{"compound": "ScNi₂", "space_group": "#227", "method": "B3LYP", "net magnetization [μB/atom]": 0.00}
{"compound": "pyrite-type MnSe₂", "method": "LAK", "remark": "in its own antiferromagnetic order", "net magnetization [μB/atom]": 0.00, "expt.": "MnSe2 (P-3m1): saturation moment per atom 1.3 μB (monolayer, film, approximate, MBE-grown on GaSe-seeded GaAs)"}